{"formula": "Heusler MnCo2Si", "sg": "Fm-3m", "case": "biaxial ε_∥ = +0.8%, (001) plane", "xc": "PET-OMat-S (machine-learned potential)", "energy relative to the unstrained structure [meV per atom]": 1.026, "mean in-plane stress σ_∥ (positive = tensile) [GPa]": 1.921}
{"formula": "orthorhombic Si5Ge4Sn", "sg": "Imm2", "case": "+1.2% [001] uniaxial strain", "xc": "DFT (PBEsol)", "energy relative to the unstrained structure [meV per atom]": 0.933, "uniaxial stress (tension positive) [GPa]": 1.180}
{"formula": "tetragonal SrNiMnGe2", "sg": "I-4m2", "case": "-1.5% biaxial strain in (110), no Poisson relaxation", "xc": "GAM", "remark": "doubtful", "energy relative to the unstrained structure [meV per atom]": 4.953, "mean in-plane stress σ_∥ (positive = tensile) [GPa]": -2.289}
{"formula": "Sc5InN6", "sg": "P4/mmm", "case": "-3% biaxial strain in the (001) plane, other dimensions held", "xc": "r2SCAN meta-GGA", "remark": "doubtful", "energy relative to the unstrained structure [meV per atom]": 38.22}
{"formula": "rhombohedral Cd2Zn3S3Se2", "sg": "R3m", "case": "+1.6% [0001] uniaxial strain", "xc": "DFT (PBEsol)", "energy relative to the unstrained structure [meV per atom]": 1.580, "uniaxial stress (tension positive) [GPa]": 1.501}
{"formula": "AlN", "sg": "F-43m", "case": "+1.5% shear strain between [110] and [001]", "xc": "MEAM (force field)", "energy relative to the unstrained structure [meV per atom]": 0.717, "shear stress τ [GPa]": 1.474}
{"formula": "orthorhombic Ti4Mn3Ru", "sg": "Pmmm", "case": "biaxial ε_∥ = -1.6%, (001) plane", "xc": "PET-OMat-S (machine-learned potential)", "energy relative to the unstrained structure [meV per atom]": 5.791, "mean in-plane stress σ_∥ (positive = tensile) [GPa]": -4.345}
{"formula": "corundum-type In2O3", "sg": "R-3c", "case": "+2.25% shear strain between [0001] and [1-100]", "xc": "MACE-MPA-0 (machine-learned potential)", "energy relative to the unstrained structure [meV per atom]": 1.251, "shear stress τ [GPa]": 1.339}
{"formula": "orthorhombic POI3", "sg": "Pmn2_1", "case": "+1.5% [001] uniaxial strain", "xc": "rev-vdW-DF2", "energy relative to the unstrained structure [meV per atom]": 0.109, "uniaxial stress (tension positive) [GPa]": 0.109}
{"formula": "Sr2Ni6Sn", "sg": "C2/m", "case": "+0.5% uniaxial strain along [100]", "xc": "SevenNet-l3i5 (machine-learned potential)", "energy relative to the unstrained structure [meV per atom]": 0.073, "uniaxial stress (tension positive) [GPa]": 0.269}
{"formula": "rhombohedral Ti3TaC2N2", "sg": "R-3m", "case": "biaxial ε_∥ = +0.75%, (10-10) plane", "xc": "GFN1-xTB (tight binding)", "energy relative to the unstrained structure [meV per atom]": 1.493, "mean in-plane stress σ_∥ (positive = tensile) [GPa]": 3.266}
{"formula": "InSiTe3", "case": "nanosheet, in-plane ε_xx = ε_yy = -3%", "xc": "r2SCAN meta-GGA", "energy relative to the unstrained structure [meV per atom]": 19.65, "average in-plane stress σ_2D (+ tensile, − compressive) [N/m]": -2.540}
{"formula": "Ba3Nb2SnO9", "sg": "P-3m1", "case": "-2% biaxial strain in the (10-10) plane", "xc": "SevenNet-0 (machine-learned potential)", "energy relative to the unstrained structure [meV per atom]": 8.916, "mean in-plane stress σ_∥ (positive = tensile) [GPa]": -5.003}
{"formula": "orthorhombic In3AlP2Sb2", "sg": "Amm2", "case": "-1% [100] uniaxial strain", "xc": "PET-OMAD-S (machine-learned potential)", "energy relative to the unstrained structure [meV per atom]": 0.620, "uniaxial stress (tension positive) [GPa]": -0.704}
{"formula": "Mn2FeAs", "sg": "F-43m", "case": "+0.5% uniaxial strain along [111]", "xc": "SevenNet-0 (machine-learned potential)", "energy relative to the unstrained structure [meV per atom]": 0.111, "uniaxial stress (tension positive) [GPa]": 0.607}
{"formula": "brownmillerite Ba2In2O5", "case": "+1% biaxial strain in (001), no Poisson relaxation", "xc": "PET-OMat-S (machine-learned potential)", "energy relative to the unstrained structure [meV per atom]": 2.313, "mean in-plane stress σ_∥ (positive = tensile) [GPa]": 2.040}